KLi3O2 in Pn-3m
functional: DFT-PBEsol
remark: doubtful: the cell and its end members may not have kept one structure
energy of mixing from Li2O and K2O in the Fm-3m structure: 431.7 meV/atom